Pt₁₄MoNb (P4/mmm), V_Pt⁰ defect (site 5 of 5), cell size N_atoms = 32 by r²SCAN -> average outward displacement of the defect's nearest neighbors -0.066 Å, largest atomic shift in the host crystal 0.102 Å
Ta2Zn3Al3 (Pmmm), neutral Zn vacancy (next to 4 Al, 4 Ta and 4 Zn), 32-atom cell by r²SCAN -> average outward displacement of the defect's nearest neighbors -0.038 Å, largest atomic shift in the host crystal 0.087 Å
Sn₂IrRhBa (P4/nmm), Ir_Rh⁰ defect, cell size N_atoms = 30 by r²SCAN -> average outward displacement of the defect's nearest neighbors 0.004 Å, largest atomic shift in the host crystal 0.005 Å
Hf₂Ti₃C₂N₃ (Imm2), V_C⁰ defect (next to 2 Hf and 4 Ti), cell size N_atoms = 50 by r²SCAN -> average outward displacement of the defect's nearest neighbors 0.099 Å, largest atomic shift in the host crystal 0.138 Å